DFT results

Within rev-vdW-DF2, Hf(N(CH3)2)2(Cp)* → Hf(N(CH3)2)(Cp)* + N(CH3)2* on the Hf/N-terminated HfN(100) surface is found to have a Hf-N bond length in the transition state (breaking bond) of 3.63 angstrom, a ν‡ (magnitude of the imaginary frequency, fixed slab) of 167 cm⁻¹, a transition-state net Bader charge of the adsorbate of -0.70 e and a zero-point energy contribution to the forward activation barrier of -0.07 eV.